Computed values

| Crystal | Space group | Theory | Density [g/cm³] | Energy above competing phases [meV/atom] |
|---|---|---|---|---|
| Ag₄ScGa₃S₈O₃₂ | C2/m, monoclinic | r2SCANh | 3.99 | 7 |